{"compound": "Mn₃Ta₆O₁₁", "space_group": "P3̄m1", "method": "r²SCAN+U", "enthalpy of formation [eV per atom]": -2.5}
{"compound": "ZrCdZn", "space_group": "P6₃/mmc", "method": "PBEsol", "enthalpy of formation [eV per atom]": -0.2}
{"compound": "HfZrS4", "space_group": "Imma", "method": "HSE06", "calculated Eg^dir [eV]": 1.22}
{"compound": "Ba₂PtI₂", "space_group": "Pnma", "method": "r²SCAN+rVV10", "density [g cm⁻³]": 6.34, "decomposition energy ΔEd (compound minus competing phases) [meV/atom]": 71, "energy of cohesion [eV per atom]": 4.23}
{"compound": "Cu₂Co₉O₁₁", "space_group": "P3̄m1", "method": "r²SCAN+U", "calculated bandgap energy [eV]": 0.0}
{"compound": "TlSbTe₂", "space_group": "R3̄m", "method": "PBE", "density [g cm⁻³]": 6.93, "decomposition energy ΔEd (compound minus competing phases) [meV/atom]": -35, "energy of cohesion [eV per atom]": 2.61, "experimental value": "density 7.26 g/cm³"}
{"compound": "K₂Ag₂SiS₄", "space_group": "Fddd", "method": "r²SCAN, on the structure from r²SCAN+rVV10, of the electrons alone", "n (r²SCAN)": 2.136, "optical birefringence from the r2SCAN functional": 0.151}
{"compound": "ThNF", "space_group": "P4/nmm", "method": "HSE06", "total magnetic moment per atom [μB per atom]": 0.0}
{"compound": "KPd₃Te₃", "space_group": "P31m", "method": "r²SCAN+rVV10", "density [g cm⁻³]": 6.46, "energy of cohesion [eV per atom]": 3.58, "density of states at the Fermi energy [per eV per atom]": 0.37}
{"compound": "Ba₃In₂O₅Cl₂", "space_group": "I4/mmm", "method": "r2SCAN", "calculated bandgap energy [eV]": 2.2}
{"compound": "CuHgSI", "space_group": "Pna2₁", "method": "PBE", "density [g cm⁻³]": 6.42, "decomposition energy ΔEd (compound minus competing phases) [meV/atom]": 17, "energy of cohesion [eV per atom]": 2.24, "experimental value": "CuHgSI (orthorhombic, low-temperature): density 6.71 g/cm³"}
{"compound": "CaMg3Cd2P4", "space_group": "P-3m1", "method": "r2SCAN", "average volume per atom [Å3/atom]": 21}
{"compound": "Tl₃VO₄", "space_group": "I4̄3m", "method": "HSE06 with spin-orbit coupling", "calculated bandgap energy [eV]": 2.7}
{"compound": "GdPtAu", "space_group": "Imm2", "method": "r2SCAN", "total magnetic moment per atom [μB per atom]": 2.4}
{"compound": "CsInBr₄", "space_group": "I4̄", "method": "r2SCAN", "calculated Eg^dir [eV]": 3.68}
{"compound": "Cu4Mn3O8", "space_group": "P2/m", "method": "the learned potential PET-OMATPES, at its own relaxed structure and not DFT's", "volume after relaxation with a machine learning potential [Å3/atom]": 12.26, "ML-potential energy of formation for structures optimised with the same potential [eV per atom]": -1.405, "ΔE_MLIP vs. competing phases (all phases MLIP-relaxed) [meV/atom]": 26}
{"compound": "RbSbF₆", "space_group": "R3̄", "method": "PBE", "enthalpy of formation [eV per atom]": -2.5}
{"compound": "AgSbP₂Se₆", "space_group": "P3̄1c", "method": "HSE06", "calculated bandgap energy [eV]": 1.8}
{"compound": "Sr₃CaMn₂FeO₁₀", "space_group": "I4mm", "method": "r2SCAN", "remark": "the magnetic order is undecided", "maximum local magnetic moment [Bohr magnetons]": 2.99, "magnetization [T]": 0.14, "magnitude of the spin polarization at the Fermi level [%]": 2, "FM stabilisation energy against the most favourable competing order [meV per magnetic atom]": -4}
{"compound": "Bi₂Th₃O₇Se₂", "space_group": "P3̄m1", "method": "r²SCAN+rVV10", "total magnetic moment per atom [μB per atom]": 0.0}
{"compound": "Rb₂HgTeO₄", "space_group": "P4/mmm", "method": "r²SCAN+rVV10", "density [g cm⁻³]": 6.09, "decomposition energy ΔEd (compound minus competing phases) [meV/atom]": 76, "energy of cohesion [eV per atom]": 3.34}
{"compound": "NiMn2VO6", "space_group": "R3", "method": "r²SCAN+rVV10", "enthalpy of formation [eV per atom]": -2.1}
{"compound": "NaTl₂Pb", "space_group": "Fm3̄m", "method": "r2SCAN", "average volume per atom [Å3/atom]": 29}
{"compound": "Cs₂LiMnCl₆", "space_group": "C2/m", "method": "r²SCAN+U+rVV10", "calculated bandgap energy [eV]": 0.5}